formula, system, theory, remark, Hf-177 isotropic HFCC [MHz], dipolar ¹⁷⁷Hf hyperfine coupling constant T (A∥ = a_iso + 2T) [MHz]
baddeleyite-type hafnium(IV) oxide, "(In_Hf–Liᵢ) defect complex, charge -1, spin 1/2, about C1 symmetry, nucleus: Hf with 7 O at 2.07 to 2.24 Å and 1 Li at 2.53 Å, with the most spin", PBEsol on HSE06 geometries, "hardly checked against measurements for such a metal; this charge is never the stable one; the orbital term is left out, and may be large; the isotropic part lacks core polarization", -7.97, 6.71